| Formula | System | Functional | Remark | Formation energy E_f with respect to gaseous HF, SiH4 and H2 [eV] |
|---|---|---|---|---|
| SiF* on Si-terminated C54-TiSi2(111) precovered with 8.8 Si*/nm² | cell cross-section 1.36 nm^2 | RPBE//rev-vdW-DF2 | the same calculation in rev-vdW-DF2 missed its lab check on clean surfaces | -0.42 |